We ran DFT-PBEsol on BaMg₄ (I4/mmm, no. 139) and found that its resistivity at 300 K is 25.3 μΩ cm. We ran MACE-MPA-0 (machine-learned potential) on ScAl₂N₃ (P3m1, no. 156) and found that its volume is 12.0 Å³ per atom.